## indium(II) selenide, freestanding sheet
DFT-PBE results
remark: without LO-TO splitting
highest zone-center phonon frequency: 219 cm-1

## YScInN3 [P3m1, No. 156], +1.6% biaxial strain in the (10-10) plane
DFT-PBEsol results
volume: 12.9 Å³/atom

## Ru2FeNi [C2/m], -1.2% biaxial strain in the (001) plane
DFT-PBEsol results
net magnetic moment: 0.50 μB/atom

## Pt3PdGeSi3 [Pm, No. 6], -0.5% biaxial strain in the (010) plane
rev-vdW-DF2 results
volume: 15.6 Å³/atom

## MoCoGe [P-62m, No. 189]
DFT (LDA) results
remark: doubtful: it includes the strain energy of another functional's geometry
formation energy: -0.19 eV/atom

## Pb3CdTe4 [Imma, No. 74]
DFT-PBEsol results
volume: 31.9 Å³/atom

## Li2NiCo3O8 [R3m], at 1.5 GPa
MACE-MPA-0 (machine-learned potential) results
volume: 9.4 Å³/atom

## TaNbSb2 [P1], P1 order
PET-OMat-S+D3(BJ) (machine-learned potential) results
volume: 20.8 Å³/atom

## BiAsN2F2 [C2/c, No. 15], +4.5% shear strain between [001] and [010]
PBE0@PBE results
calculated smallest direct gap: 3.890 eV

## ordered Zr0.5Hf0.5O2 [I-4m2, No. 119]
DFT-PBEsol results
lowest optical phonon at the zone centre (negative if imaginary): 127.1 cm⁻¹
mean electronic relative permittivity: 4.308
long-wavelength refractive index (mean over directions): 2.076
birefringence (extraordinary less ordinary index): -0.036

## 1T-vanadous chloride [P-3m1, No. 164]
rSCAN results
remark: not the ground state
net magnetic moment: 1.00 μB/atom

## ordered Cd0.625Zn0.375Te [Cm, No. 8]
DFT-PBE results
formation energy: -0.45 eV/atom